Simulation summary

Task: estimate the ωB97M-V//ωB97X-D3(BJ) result for the gas-phase dissociation SiClBrI2⁺ (rearranged) → SiClI2⁺ + Br (remark: not checked against measurements).
Answer: E_diss at 0 K 1.64 eV

Q: What does ωB97M-V//ωB97X-D3(BJ) give for the gas-phase dissociation TiHF⁺ → TiH⁺ + F (remark: not checked against measurements)?
A: The E_diss at 0 K is 5.21 eV.

Task: estimate the ωB97M-V//ωB97X-D3(BJ) result for the gas-phase dissociation GaMe(SMe)⁺ → Ga(SMe)⁺ + CH3 (remark: not checked against measurements).
Answer: E_diss at 0 K 3.02 eV

Task: estimate the ωB97M-V//ωB97X-D3(BJ) result for removal of one neutral chlorine atom from SiH₂ClI⁺ in vacuum to leave SiH₂I⁺ (remark: not checked against measurements).
Answer: E_diss at 0 K 2.56 eV

Task: estimate the ωB97M-V//ωB97X-D3(BJ) result for removal of one neutral iodine atom from TaI₂⁺ in vacuum to leave TaI⁺ (remark: not checked against measurements; includes a large, rough spin-orbit shift).
Answer: E_diss at 0 K 3.41 eV

Task: estimate the ωB97M-V//ωB97X-D3(BJ) result for the gas-phase dissociation SnCl3(StBu)⁻ → SnCl3⁻ + StBu (remark: not checked against measurements).
Answer: E_diss at 0 K 0.79 eV

Task: estimate the ωB97M-V//ωB97X-D3(BJ) result for the gas-phase dissociation SiEtF2⁺ → SiF2 + C2H5⁺ (remark: not checked against measurements).
Answer: E_diss at 0 K 2.08 eV

Q: What does ωB97M-V//ωB97X-D3(BJ) give for the gas-phase dissociation WCl5(SMe)⁻ → WCl5⁻ + SMe (remark: not checked against measurements; far from the other functionals)?
A: The E_diss at 0 K is 1.76 eV.

Q: What does ωB97M-V//ωB97X-D3(BJ) give for the gas-phase dissociation SnH2(NMe2)2⁺ → SnH(NMe2)2 + H⁺ (remark: not checked against measurements)?
A: The E_diss at 0 K is 9.22 eV.

Task: estimate the ωB97M-V//ωB97X-D3(BJ) result for the breakup of free IrO₂(OH)₂⁺ into the OH⁺ fragment ion and its neutral partner IrO₂(OH) (remark: not checked against measurements; unsure, as CCSD(T) disagrees).
Answer: E_diss at 0 K 5.02 eV

Q: What does ωB97M-V//ωB97X-D3(BJ) give for removal of one neutral bromine atom from CrOBr₂⁺ in vacuum to leave CrOBr⁺ (remark: not checked against measurements; spin-contaminated; a ground state's spin is unsure)?
A: The E_diss at 0 K is 1.68 eV.

Task: estimate the ωB97M-V//ωB97X-D3(BJ) result for the gas-phase dissociation Sn(NMe2)⁻ → Sn⁻ + NMe2 (remark: not checked against measurements).
Answer: E_diss at 0 K 1.98 eV

Q: What does ωB97M-V//ωB97X-D3(BJ) give for gas-phase fragmentation of the RhCl(CO)₃⁻ anion to Rh(CO)₃⁻ and atomic chlorine (remark: not checked against measurements)?
A: The E_diss at 0 K is 3.00 eV.

Q: What does ωB97M-V//ωB97X-D3(BJ) give for removal of one neutral chlorine atom from MoCl₂(NH₂)⁺ in vacuum to leave MoCl(NH₂)⁺ (remark: not checked against measurements)?
A: The E_diss at 0 K is 3.54 eV.

Task: estimate the ωB97M-V//ωB97X-D3(BJ) result for I⁻ formation from gas-phase MgClI⁻ by neutral loss of MgCl (remark: not checked against measurements).
Answer: E_diss at 0 K 1.55 eV

Task: estimate the ωB97M-V//ωB97X-D3(BJ) result for the gas-phase dissociation iPr-amd⁺ (rearranged) → CH3CNCH(CH3)2⁺ + NiPr (parent molecule: the neutral radical of the N,N'-diisopropylacetamidinato ligand) (remark: not checked against measurements).
Answer: E_diss at 0 K 3.35 eV